Q: What does r2SCAN meta-GGA give for a Ga atom (bonded to 4 O; 3.28 Å from the defect) at interstitial H (charge +1; as a hydroxyl; nearest metals Ga at 2.4 Å, In at 2.7 Å, Ga at 3.3 Å, Zn at 3.5 Å and Ga at 3.7 Å) in low-density non-crystalline InGaZnO4 (mass density 4.75 g/cm³) (remark: not checked against measurements; a learned potential made the glass; without the cell's charged background, about 0.2 eV higher per unit of positive charge; with the core hole its sign may differ)?
A: The initial-state contribution to the Ga 1s binding energy shift from the average over Ga atoms in the defect-free film is -0.25 eV and the initial-state ΔBE(Ga 1s) vs. the same atom without the defect is 0.01 eV.